First-principles data

Task: estimate the HSE06 result for substitutional Sc on the Mg site neighboring substitutional F on the O site in B1 MgO (charge +1, spin 1/2, about C2v symmetry, nucleus: F with 5 Mg at 2.08 to 2.24 Å and 1 Sc at 2.26 Å, part of the defect, 2.26 Å from the atom with the most spin) (remark: in a test radical the isotropic part was over 25% off the all-electron value).
Answer: isotropic ¹⁹F hyperfine coupling a 8.06 MHz and axial ¹⁹F hyperfine coupling b (A∥ = a + 2b) 31.4 MHz

Q: What does r²SCAN on HSE06 geometries give for F on O's site next to interstitial F in monoclinic ZrO2 [P21/c] (charge -1, spin 1/2, on the O site with 3 Zr at a mean 2.09 Å, about C1 symmetry, nucleus: F with 3 Zr at 2.24 to 2.52 Å, 1 F at 2.27 Å and 4 O at 2.36 to 2.54 Å, part of the defect, 2.52 Å from the atom with the most spin) (remark: in a test radical the isotropic part was over 25% off the all-electron value)?
A: The isotropic ¹⁹F hyperfine coupling a is 57.6 MHz and the axial ¹⁹F hyperfine coupling b (A∥ = a + 2b) is 8.02 MHz.

Q: What does HSE06 give for substitutional Y on the Hf site neighboring substitutional F on the O site in ferroelectric orthorhombic HfO2 (charge +1, spin 1/2, on the O site with 3 Hf at a mean 2.10 Å, about C1 symmetry, nucleus: F with 2 Hf at 2.18 to 2.23 Å, 1 Y at 2.20 Å and 1 O at 2.40 Å, part of the defect, 3.16 Å from the atom with the most spin) (remark: the electron may be partly the host's own; in a test radical the isotropic part was over 25% off the all-electron value)?
A: The isotropic ¹⁹F hyperfine coupling a is -0.93 MHz and the axial ¹⁹F hyperfine coupling b (A∥ = a + 2b) is 1.53 MHz.

Q: What does PBEsol on HSE06 geometries give for substitutional Mg on the Al site neighboring substitutional F on the O site in theta-Al2O3 [C2/m, #12] (charge -1, spin 1/2, on the O site with 3 Al at a mean 1.83 Å and the Al site with 6 O at a mean 1.93 Å, about C1 symmetry, nucleus: F with 2 Al at 1.85 to 1.89 Å and 1 Mg at 2.14 Å, part of the defect, 1.89 Å from the atom with the most spin) (remark: this charge is never the stable one; in a test radical the isotropic part was over 25% off the all-electron value)?
A: The isotropic ¹⁹F hyperfine coupling a is 1077 MHz and the axial ¹⁹F hyperfine coupling b (A∥ = a + 2b) is 43.0 MHz.

Task: estimate the r²SCAN on HSE06 geometries result for an interstitial F atom neighboring substitutional B on the C site in 4H-SiC (4H polytype, charge -1, spin 1/2, on the quasi-cubic site of C, about Cs symmetry, nucleus: F with 3 Si at 1.88 to 1.93 Å and 1 B at 2.14 Å, part of the defect, 2.14 Å from the atom with the most spin) (remark: this charge is never the stable one; in a test radical the isotropic part was over 25% off the all-electron value).
Answer: isotropic ¹⁹F hyperfine coupling a 435 MHz and axial ¹⁹F hyperfine coupling b (A∥ = a + 2b) 203 MHz

Q: What does DD-PBE0 on HSE06 geometries give for F on O's site next to La on Zr's site in HfZrO4 [Pc] (polar orthorhombic phase, Hf and Zr in alternate (001) planes, charge +1, spin 1/2, on the O site with 2 Hf and 1 Zr at a mean 2.11 Å, about C1 symmetry, nucleus: F with 2 Hf at 2.11 to 2.19 Å and 1 La at 2.47 Å, part of the defect, 3.42 Å from the atom with the most spin) (remark: a lower, rearranged state exists)?
A: The isotropic ¹⁹F hyperfine coupling a is 0.22 MHz, the axial ¹⁹F hyperfine coupling b (A∥ = a + 2b) is 1.27 MHz and the net spin on the atom (in its Voronoi cell) is 0.000 electrons.

Task: estimate the PBEsol on HSE06 geometries result for substitutional Fe on the Ga site neighboring substitutional F on the O site in β-Ga2O3 (charge 0, spin 2, on the O site with 3 Ga at a mean 1.91 Å and the Ga site with 6 O at a mean 2.00 Å, about C1 symmetry, nucleus: F with 2 Ga at 1.90 to 2.13 Å and 1 Fe at 2.26 Å, part of the defect, 2.26 Å from the atom with the most spin) (remark: in a test radical the isotropic part was over 25% off the all-electron value).
Answer: isotropic ¹⁹F hyperfine coupling a 67.8 MHz and axial ¹⁹F hyperfine coupling b (A∥ = a + 2b) 14.3 MHz